Calculated properties

formula  symmetry  case  theory  net spin moment of the cell [μB]  largest spin moment on one atom [μB]
M'-lutetium orthotantalate  -  Pd-on-Lu substitution (PdLu), 1 in 4  DFT-PBEsol  1  0.510
Ba1 Bi2 F12  P1̄, #2  neutral F vacancy (VF) (site 5 of 6), 30-atom cell  DFT-PBEsol  1  0.361